At the r²SCAN+rVV10 level, hexagonal Rb5Pb3Br12 (P-62m, #189) shows a resistivity × MFP, worst axis of 290 ×10⁻¹⁶ Ω m².
At the DFT (r2SCAN) level, orthorhombic Ti2Pd2Sn (Cmcm, #63) shows a resistivity × MFP, worst axis of 31.1 ×10⁻¹⁶ Ω m² and a spin polarization P of the electric current of -13 %.
According to DFT (r2SCAN), tetragonal La2RhIr4Ge3 (P-4m2, #115) has a resistivity × MFP, worst axis of 48.5 ×10⁻¹⁶ Ω m².
According to DFT (r2SCAN), tetragonal BaLaSn (I4/mmm, #139) has a resistivity × MFP, worst axis of 814 ×10⁻¹⁶ Ω m².